Simulation summary

crystal & space group & system & functional & result \\
\hline
CdN$_{40}$Si$_8$Ta$_{27}$W & #156 & - & r²SCAN & net magnetization 0.00 μ_B/atom \\
ordered Sc$_{0.25}$Al$_{0.75}$N & #8 & (010) facet & r2SCAN+rVV10 & surface energy per unit area 2.08 J/m^2 \\
CdF$_{16}$Mg$_4$V$_3$ & #44 & (100) facet & r2SCAN+U & E$_{vac}$ − E$_{VBM}$ 4.53 eV \\
La5Th3Ge6 & R3 & (3-2-12) surface & r²SCAN & surface energy per unit area 1.07 J/m^2 \\
ordered GaGe$_{0.5}$Si$_{0.5}$Te & #160 & - & r2SCAN+rVV10 & formation energy per atom -0.27 eV per atom \\
rubidium dititanate (Rb$_2$Ti$_2$O$_5$) & #55 & - & r²SCAN & bulk modulus B 84 GPa \\
Ca$_3$Li$_4$N$_6$Si$_2$ & #12 & - & an optimally tuned hybrid & calculated E$_g$ 4.38 eV \\
Fe$_3$SiTi$_2$ & #71 & (010) facet, atoms: as cut & r2SCAN+rVV10 & semilocal ionisation potential IP = E$_{vac}$ − E$_V$ 4.75 eV; χ (semilocal DFT) 4.37 eV \\